{"compound": "Hf6C5O", "space_group": "C2/m", "method": "PBEsol", "formation energy per atom [eV/atom]": -1.34}
{"compound": "Cs2KCrBr6", "space_group": "Fm-3m, #225", "method": "HSE06", "formation energy per atom [eV/atom]": -1.66}
{"compound": "LaRu2AlO6", "space_group": "Pmn2_1, #31", "method": "MACE-MPA-0 (machine-learned potential)", "formation energy per atom [eV/atom]": -1.99}
{"compound": "MgSc2Fe", "space_group": "P4/mmm, #123", "method": "MACE-MPA-0 (machine-learned potential)", "formation energy per atom [eV/atom]": -0.12}
{"compound": "In2Al3GaSe6", "space_group": "Cm", "method": "PET-OMAD-S+D3(BJ) (machine-learned potential)", "formation energy per atom [eV/atom]": -0.52}
{"compound": "Hf8Ni4As3P", "space_group": "Cm", "method": "optB88-vdW", "remark": "doubtful: it includes the strain energy of another functional's geometry", "formation energy per atom [eV/atom]": -0.82}
{"compound": "Heusler MnRu2Ga", "method": "SOGGA", "remark": "not the ground state; doubtful: it includes the strain energy of another functional's geometry", "formation energy per atom [eV/atom]": -0.24}
{"compound": "Ti7C2N5", "space_group": "R-3m, #166", "method": "MS-B86bl", "remark": "doubtful: it includes the strain energy of another functional's geometry", "formation energy per atom [eV/atom]": -1.45}
{"compound": "La2GaSi5", "space_group": "Amm2, #38", "method": "optB88-vdW", "remark": "doubtful: it includes the strain energy of another functional's geometry", "formation energy per atom [eV/atom]": -0.38}
{"compound": "MgZn5Se4Te2", "space_group": "P31m, #157", "method": "TM", "remark": "doubtful: it includes the strain energy of another functional's geometry", "formation energy per atom [eV/atom]": -0.61}
{"compound": "Sc2TaNbGe2", "space_group": "P-4m2, #115", "method": "LDA", "remark": "doubtful: it includes the strain energy of another functional's geometry", "formation energy per atom [eV/atom]": -0.66}
{"compound": "SrY4In5", "space_group": "P4/mmm, #123", "method": "HSE06", "remark": "doubtful: it includes the strain energy of another functional's geometry", "formation energy per atom [eV/atom]": -0.56}
{"compound": "Ti4NiAl7", "space_group": "Immm, #71", "method": "MACE-MPA-0 (machine-learned potential)", "formation energy per atom [eV/atom]": -0.45}
{"compound": "Zn7S4Se3", "space_group": "R3m, #160", "method": "PBEsol", "formation energy per atom [eV/atom]": -0.75}
{"compound": "ScInLa2Se6", "space_group": "Pm", "method": "SCAN", "remark": "doubtful: it includes the strain energy of another functional's geometry", "formation energy per atom [eV/atom]": -1.70}
{"compound": "Pt2Ag7", "space_group": "P-62m, #189", "method": "r2SCAN", "formation energy per atom [eV/atom]": 0.02}
{"compound": "Cs4K3RbCd8Sb4As4", "space_group": "P1, #1", "method": "MACE-MPA-0 (machine-learned potential)", "formation energy per atom [eV/atom]": -0.41}
{"compound": "Fe2RuSn3", "space_group": "Imma, #74", "method": "HSE06", "remark": "doubtful: it includes the strain energy of another functional's geometry", "formation energy per atom [eV/atom]": -0.07}
{"compound": "VMo", "space_group": "Pm-3m, #221", "method": "LDA", "remark": "doubtful: it includes the strain energy of another functional's geometry", "formation energy per atom [eV/atom]": -0.12}
{"compound": "In3Ga2Sn2", "space_group": "C2/m, #12", "method": "r2SCAN", "formation energy per atom [eV/atom]": 0.11}
{"compound": "Mg2ScCu", "space_group": "I4/mmm, #139", "method": "PET-OMat-S (machine-learned potential)", "formation energy per atom [eV/atom]": -0.13}
{"compound": "GaAl2P2Sb", "space_group": "I-4m2, #119", "method": "PBEsol", "formation energy per atom [eV/atom]": -0.31}
{"compound": "Sr2PdGa3", "space_group": "P-6m2", "method": "r²SCAN-L", "remark": "doubtful: it includes the strain energy of another functional's geometry", "formation energy per atom [eV/atom]": -0.61}
{"compound": "IrPTe", "space_group": "P2_13, #198", "method": "TPSS", "remark": "doubtful: it includes the strain energy of another functional's geometry", "formation energy per atom [eV/atom]": -0.45}